Calculated properties

Cr2SeSCl2 (space group Pmm2, orthorhombic) by r2SCAN+rVV10 -> Cr 3d orbital occupancy per atom 4.6, occupied Cr 3d band center relative to the valence band maximum -2.10 eV, Se 4p orbital occupancy per atom 4.5, occupied Se 4p band center relative to the valence band maximum -2.69 eV, S 3p orbital occupancy per atom 4.6, occupied S 3p band center relative to the valence band maximum -2.83 eV
Pm2Be2GeO7 (space group P-421m, tetragonal) by DFT-r2SCAN -> formation energy from the elements -3.09 eV atom⁻¹